Simulation summary

Within PET-OMat-S+D3(BJ) (machine-learned potential), C18H4Cl4As4S4 in P-1 (+3% uniaxial strain along [001]) is found to have a volume of 15.7 Å³ per atom.
Within PBEsol+DMFT, Ti2PtAl3 in P63/mmc is found to have a largest lasting moment of a d shell in the paramagnet of 0.457 μB, a largest instantaneous moment of a d shell of 1.692 μB and a mass enhancement of the quasiparticles of 1.352.
Zn3In2Se6 (zinc indium selenide) in R3, No. 146 (+2.25% uniaxial strain along [11-20], other dimensions held) was studied in MACE-MPA-0 (machine-learned potential), where its energy relative to the unstrained cell equals 2.766 meV/atom and its uniaxial stress, positive in tension equals 1.445 GPa.
the Mg-La-Li-Al compound MgLa2Li3Al4 in P-4m2, No. 115 was studied in HSE06, where its lowest optical phonon at the zone centre (negative if imaginary) equals 74.48 cm⁻¹.
GaBN2 in P-4m2, No. 115 (+1% uniaxial strain along [110]) was studied in r2SCAN, where its volume equals 8.5 Å³ per atom.
Within r2SCAN, Na8SF6 in R-3 (on the lattice of Ag8SF6) is found to have a mean distance to the nearest neighbour of 2.202 Å and a mean distance from the Na site to its first shell of neighbours of 2.313 Å.
Within PBEsol+SOC, NpOSe in P4/nmm (+2.4% uniaxial strain along [100], other dimensions held) is found to have a largest spin moment on one atom of 2.814 μB and a largest orbital moment on one atom, in size of 2.449 μB.
Mg3PtAu2 in P4/mmm was studied in PET-OMAD-S (machine-learned potential), where its volume equals 16.6 Å³ per atom.
Within r2SCAN, Sr2CoPt3Si4 (strontium cobalt platinum silicide) in P-4m2, No. 115 is found to have a formation energy of -0.85 eV per atom.
Cs2KRbSe6 in Cm was studied in r2SCAN, where its mean electron effective mass equals 0.55 electron masses.
ordered Al0.5Ga0.5B2 in Immm, No. 71 was studied in v2-sregTM, where its density of states within about 0.2 eV of the Fermi level equals 0.134 states/eV per atom.
Within PBEsol, CoPtNiSi3 (cobalt platinum nickel silicide) in Pmm2, No. 25 (+1% biaxial strain in the (100) plane) is found to have a calculated band gap of 0.00 eV.